First-principles data

Task: estimate the r2SCAN result for Ir₂NiO₆ (#136).
Answer: density of states N(E) averaged over approximately E_F ± 0.4 eV 0.502 states/eV per atom, DOS spin polarization near E_F 23.56 % and largest on-site spin moment 1.354 μ_B

Task: estimate the r²SCAN+D3(BJ) result for a 2D sheet of BiIn₃Sb₂Te₉ (#8) (number of layers: 1).
Answer: theoretical band gap E_g 0.5 eV

Q: What does HSE06 give for Pt at the Ni position (Pt_Ni) (site 2 of 4) in Sc₃Ni₇P₄ (#12) (1/14 substitution)?
A: The substitution energy E_sub is -0.1 eV.

Task: estimate the PET-OMat-S (machine-learned potential) result for Sb at the S position (Sb_S) (site 3 of 4) in Pb₄Sn₃S₄Se₃ (#8) (1/12 substitution).
Answer: substitution energy E_sub 1.6 eV